We ran TASK on SnAl$_2$ZnP$_4$ in I-42m, No. 121 (at the lattice parameters of ZnAl$_2$SnAs$_4$) and found that its calculated band gap is 1.84 eV. When ordered CaCd$_{0.5}$Zn$_{0.5}$Se$_2$ in R3m, No. 160 is calculated with r2SCAN, the density is 3.932 g/cm³, the mean distance to the nearest neighbour is 2.623 Å, the lattice constant a is 4.361 Å, the lattice constant c is 44.13 Å and the mean distance from the Ca site to its 4 nearest neighbours is 2.788 Å.